| Formula | Space group | Method | Result |
|---|---|---|---|
| ScV$_6$Sn$_6$ intermetallic | P6/mmm | r2SCAN meta-GGA | mean Bader basin volume (Sc) 12.2 Å³; mean Bader basin volume (V) 12.8 Å³; mean Bader basin volume (Sn) 24.4 Å³ |
| Sr$_2$Mg$_{15}$Ag$_2$ intermetallic | R$\bar{3}$m | r2SCAN meta-GGA | states at the Fermi level per eV per atom of its element (Sr 4d) 1.22; states at the Fermi level per eV per atom of its element (Ag 4d) 0.030 |